At the HSE06 level, Y3ZrSn2 in P-4m2 shows a calculated band gap of 0.00 eV.
At the r²SCAN level, TaVSi₂Sb₂ in P4mm, no. 99 shows a lattice constant a of 3.600 Å, a lattice constant c of 7.992 Å, a density of 8.525 g/cm³, a mean distance to the nearest neighbour of 2.651 Å and a mean distance from Sb to its 4 nearest neighbours of 2.792 Å.
At the PBEsol level, TaZn₃ in P4/mmm, no. 123 shows a density of states within about 0.2 eV of the Fermi level of 0.259 states/eV per atom, a shear modulus (Hill average) of 63.01 GPa, a Young's modulus (Hill average) of 163.3 GPa, an elastic constant C11 of 228.4 GPa, an elastic constant C12 of 85.31 GPa and an elastic constant C13 of 108.8 GPa.
At the r²SCAN level, NbAuAl in P6₃/mmc, no. 194 shows a lowest optical phonon at the zone centre (negative if imaginary) of 65.02 cm⁻¹.
According to r²SCAN, Rh₂CdGa₃ in Fmmm, no. 69 has a density of states within about 0.2 eV of the Fermi level of 0.416 states/eV per atom.
At the MS2 level, InAl₂NAs₂ in I-4m2, no. 119 shows a formation energy of -0.40 eV per atom.
According to PBEsol, Mg₅ZnO₆ in P-6m2, no. 187 (external pressure of 2 GPa) has a volume of 10.9 Å³ per atom.
According to r²SCAN, HfZrO₄ in P-4m2, no. 115 has a lattice constant a of 3.582 Å, a lattice constant c of 5.200 Å, a density of 8.306 g/cm³, a mean distance to the nearest neighbour of 2.064 Å, a shortest distance from Zr to its first shell of neighbours of 2.070 Å and a longest distance from Zr to its first shell of neighbours of 2.070 Å.
At the PBEsol level, Sr3V2O8 in R-3m (-2.4% biaxial strain in the (0001) plane) (remark: without LO-TO splitting) shows a highest zone-center phonon of 892 cm⁻¹.
According to LDA, TiNi2Si2 in I4/mmm (remark: without LO-TO splitting) has a highest zone-center phonon of 577 cm⁻¹.
According to MACE-MPA-0 (machine-learned potential), PdPtNi₂GeSi in P4mm, no. 99 (-2.4% strain along [110], no Poisson relaxation) has a lowest optical phonon at the zone centre (negative if imaginary) of 81.90 cm⁻¹.
According to PET-MAD-S 1.6 (machine-learned potential), La₃CSb in Pm-3m, no. 221 has a volume of 27.6 Å³ per atom.
At the HSE06 level, La₂NiO₂ in I4/mmm, no. 139 (with the lattice vectors of La₂NiN₂) shows a lowest optical phonon at the zone centre (negative if imaginary) of 98.10 cm⁻¹.
According to SCAN, MnCoNiIn in F-43m, no. 216 has a magnetic moment of 1.33 μB per atom.
According to LAK, MgBeSi₂P₄ in I-4, no. 82 (remark: doubtful: it includes the strain energy of another functional's geometry) has a formation energy of -0.44 eV per atom.
According to HSE06, NaCu₃O₂ in P-3m1, no. 164 (remark: doubtful: two programs disagree under PBEsol) has a lattice constant c of 4.230 Å.